When In₄AsP₃ (Pm3̄m) (-2% uniaxial strain along [110]) is calculated with r2SCAN (remark: without LO-TO splitting), the highest-frequency Γ mode without LO–TO splitting is 254 cm-1.
We ran GW (G0W0@PBEsol) on Li₂MgC₂O₆ (R3̄m) and found that its calculated energy band gap is 6.59 eV.
We ran MS-B86bl on Ru2CuAl (P4mm) and found that its electronic DOS in a window of about ±0.2 eV centered on the Fermi energy is 0.570 states/eV per atom and its mean Fermi velocity ⟨vF⟩ is 2.357 10⁵ m/s.
When Pb2Zn2S3Se (P3m1) is calculated with r2SCAN, the harmonic mean of the directional hole effective masses is 0.513 m_0.
When V₄PdZn (P4/mmm) is calculated with PBEsol, the lowest zone-center optical phonon frequency (negative if imaginary) is 64.36 cm-1.
When BeCdZn₂S₄ (R3m) (-3% biaxial strain in the (0001) plane) is calculated with r2SCAN, the (0001) out-of-plane strain is 1.801 %.
We ran TM on TaVSi₂ (P2/m) and found that its electronic DOS in a window of about ±0.2 eV centered on the Fermi energy is 0.598 states/eV per atom and its mean Fermi velocity ⟨vF⟩ is 5.061 10⁵ m/s.
We ran HSE06 on Pb3PtS7Te (R3m) and found that its formation energy per atom is -0.18 eV/atom.